At the r²SCAN+rVV10 level, Pd₅Te [C2/m, no. 12] shows a mean atomic volume of 15.7 Å^3/atom.
According to perturbation theory (r²SCAN), Hg₃BeTe₄ [P4̄3m, no. 215] has an electronic dielectric constant supplied to AMSET of 11.6.
At the DFT (r2SCAN) level, Sr₃(BO₃)P [P6₃/mmc, no. 194] shows a magnetization M of 0.00 μB/atom.
At the DFT (r2SCAN) level, a (111) slab of Tl₂PbO₄ [Fd3̄m, no. 227] (remark: may be polar) shows a specific surface energy of 0.54 J/m2.
At the DFT (r2SCAN) level, Cu₂MgSnS₄ [P4̄2m, no. 111] shows a magnetization M of 0.00 μB/atom.
According to anisotropic Eliashberg theory in r²SCAN, Ti₆O [P3̄1c, no. 163] has a superconducting transition temperature from anisotropic Eliashberg theory in r2SCAN, including any correction for spin-orbit coupling of 1.6 K.
According to DFT (r2SCAN), Zr₂AlC MAX phase [P6₃/mmc, no. 194] has a line resistivity at 8 nm linewidth and 300 K (square cross-section, r2SCAN with any spin-orbit coupling correction) of 28.3 μΩ-cm, a Drude relaxation time at room temperature of 13.71 fs, a r2SCAN Ziman electron-phonon resistivity at 77 K, SOC-corrected where applicable of 3.43 μΩ-cm, a Drude plasma frequency calculated with r2SCAN of 3.90 eV, a phonon-limited TCR at room temperature (r2SCAN, including any SOC correction) of 0.382 % per K and a ratio of worst-direction to best-direction resistivity in r2SCAN, after any SOC correction of 4.60.
At the r²SCANh level, Cu₃MgFe₂O₈ [C2/m, no. 12] shows a formation energy from the elements of -1.41 eV/atom.
At the DFT (r2SCAN) level, DyCu₂Al [P6₃/mmc, no. 194] shows a modulus of rigidity of 43 GPa and a tensile modulus of 113 GPa.
At the DFT (r2SCAN) level, NiPdGe [P4/nmm, no. 129] shows a line resistivity at 8 nm linewidth and 300 K (square cross-section, r2SCAN with any spin-orbit coupling correction) of 47.7 μΩ-cm, a τ_Drude (300 K, r2SCAN, SOC-corrected where applicable) of 35.4 fs, a r2SCAN Ziman electron-phonon resistivity at 77 K, SOC-corrected where applicable of 2.13 μΩ-cm, a Drude plasma energy at the r2SCAN level, with any correction for the spin-orbit interaction of 3.45 eV, a phonon-limited TCR at room temperature (r2SCAN, including any SOC correction) of 0.354 % per K and a ratio of worst-direction to best-direction resistivity in r2SCAN, after any SOC correction of 1.07.
At the r²SCAN+U with independent particles and HSE06's gap level, MnPdTeO₆ [P3̄1c, no. 163] (gap: HSE06, wavelength: 589, thickness: 200) shows an optical absorption coefficient α at 589 nm of 0.00 per μm, a photovoltaic efficiency limit for an absorber thickness of 200 nm of 12.0 % and a high-frequency dielectric constant ε_∞ in the independent-particle approximation of 6.05.
At the isotropic Eliashberg theory in r²SCAN level, ScTaC [Pmmn, no. 59] shows an isotropic Migdal–Eliashberg critical temperature of 0.0 K.
According to r²SCAN+rVV10, MnTi₂S₆ [P3̄m1, no. 164] has a modulus of rigidity of 29 GPa and a tensile modulus of 71 GPa.
According to r²SCAN+U, Mg₄V₂O₉ [P3̄c1, no. 165] has a 4-phonon to total scattering rate ratio τ_4ph⁻¹/τ_tot⁻¹ for heat-carrying modes (phonon BTE, r2SCAN+U, 300 K) of 11.5 % and an enhancement of lattice thermal conductivity by isotopic purification at room temperature (r2SCAN+U) of 1.18 %.
According to DFT (r2SCAN), GeAsSe [Pnna] has an optical dielectric constant of 8.71.
At the r²SCAN, quasi-harmonic to first order level, Ti₃W₂O₁₂ [Pbcn, no. 60] shows a mean linear thermal expansion coefficient at room temperature from r2SCAN of -7.7 ppm/°C, a r2SCAN average linear TEC in the range 300–1000 K of -6.7 ppm/°C, a thermodynamic Gruneisen parameter γ_th at room temperature from the r2SCAN meta-GGA of -0.78, a r2SCAN thermal pressure coefficient at room temperature of -1.46 MPa/K, a coefficient of thermal expansion α_a in the a direction at room temperature calculated with r2SCAN of -6.4 ppm/°C and an axial thermal expansivity along b at room temperature from r²SCAN of -9.1 ppm/°C.